DFT results

harmonic transition-state theory on optB88-vdW//rev-vdW-DF2 gives the reaction N2H4* → 2 NH2* on Ir(211) precovered with 1.6 (Cp) per nm² (1.82 nm² cell) (remark: the same calculation in rev-vdW-DF2 missed its lab check on clean surfaces' barriers; any barrier to entering the layer is left out) a log10 of the reactive sticking coefficient at 300 °C, neglecting site blocking by the layer of 0.0.

harmonic transition-state theory on r²SCAN+rVV10//rev-vdW-DF2 gives the elementary step HCOOH* → CHOH* + O* on (CH₃)₃CN-covered Mo(110) with 2.9 preadsorbed (CH₃)₃CN per nm² (1.75 nm² cell) (remark: the same calculation in rev-vdW-DF2 missed its lab check on clean surfaces' barriers; any barrier to entering the layer is left out) a log10 of the reactive sticking coefficient at 300 °C, neglecting site blocking by the layer of 0.0.